Simulation summary

PF* dissociation to F* and P* on the Ru(0001) surface was studied in RPBE//rev-vdW-DF2 (remark: not checked against measurements), where its reaction energy with each species adsorbed separately equals 0.21 eV.